First-principles data

With DFT-r2SCAN, we obtain for Y2V4Zn3N3 [C2/c] a n(N 2p) per atom summed over filled states of 4.1 and an EF-referenced center of mass of the occupied N 2p partial DOS of -5.44 eV.
With r2SCAN+U, we obtain for CeUCl6 [P-6] a me* (DOS) of 21 mₑ, an effective DOS Nc (T = 300 K) of 2.4e+21 per cm³, an energy offset of the next same-spin conduction band of 0.00 eV, a mh* of 18 mₑ, a hole density-of-states effective mass of 14 mₑ and a valence-band effective DOS at 300 K of 1.3e+21 per cm³.
Calculations on hexagonal K3Sb with r2SCAN+rVV10 yield a stiffness coefficient c11 of 28.1 GPa, a stiffness coefficient c12 of 11.5 GPa, a stiffness coefficient c13 of 3.9 GPa, a stiffness coefficient c33 of 30.6 GPa and a stiffness coefficient c44 of 5.2 GPa.
Calculations on NaTlNiCl6 [P-31c] with r2SCAN+U+rVV10 yield a net magnetic moment μ of 0.22 Bohr magnetons per atom.